Calculated properties

Compound  Space group  System  Functional  Remark  Defect formation energy [eV]
Pt2Se4Te2Zr  P3m1  neutral Zr_Pt center (next to 3 Se and 3 Te), 36-atom supercell, referenced to the pure elements  r2SCAN+D3(BJ)+SOC  doubtful: it includes the strain energy of another functional's geometry  -1.67
In2NOY6  Fm-3m  neutral Vac_O center, 40-atom supercell, referenced to the pure elements  SOGGA  doubtful: it includes the strain energy of another functional's geometry  6.64
TiPt4Se10  P-3m1  neutral Pt vacancy (site 1 of 2), 45-atom cell, from the pure elements  rVV10  -  2.69
Ca2CuGa4Pt3  P-4m2  neutral Vac_Ga center (site 1 of 3), 30-atom supercell, referenced to the pure elements  r2SCAN+D3(BJ)  -  1.80
Ni5Ge2  Cccm  neutral Ni-on-Ge antisite, 28-atom cell, Ni-rich  r2SCAN  -  0.75
LaHfAu2Ga2  Amm2  neutral Ga vacancy, 24-atom cell, from the pure elements  AM05  doubtful: it includes the strain energy of another functional's geometry  2.49
Ga3S4  I41/amd  neutral H_i center, 28-atom supercell, S-rich conditions  BEEF-vdW  doubtful: it includes the strain energy of another functional's geometry  0.84
C3Nb2Ta4  P31m  neutral Nb_i center, 27-atom supercell, referenced to the pure elements  r2SCAN  -  7.76